Calculated properties

| compound | case | method | remark | adsorption energy before reaction, E(adsorbed) − E(separated) [eV] | reaction energy from separated reactants to separated products [eV] | reaction energy from separated reactants to adsorbed products, before desorption [eV] | energy cost of desorbing the gaseous product from the surface [eV] |
|---|---|---|---|---|---|---|---|
| OH-covered bixbyite In₂O₃(111), bridging OH site density 3.4 per nm² | reaction (O)2InMe* + H2O → (O)2In(OH)* + CH4 (co-reactant's ligand exchange; following O-H* + InMe3 → O-InMe2* + CH4 and then O-H* + O-InMe2* → (O)2InMe* + CH4; the grafted In is bonded to three O of the surface), 1.78 nm² cell | RPBE//r2SCAN+rVV10 | not checked against measurements | -0.20 | -0.24 | -0.07 | -0.17 |